formula	space group	theory	result
LaAg5F8	I-4m2	HSEsol	calculated band gap 2.58 eV
Ta3Pd(210) slab	Pm-3n	r2SCAN	specific surface energy 2.82 J/m2
CaIrO3-type MgGeO3(011) slab	-	r2SCAN+rVV10	specific surface energy 1.49 J/m2
ZrReSi	Pnma	r2SCAN	mass per unit volume 10.45 g/cc; cohesive energy 6.66 eV/atom; electronic DOS g(E_F) 0.739 per eV per atom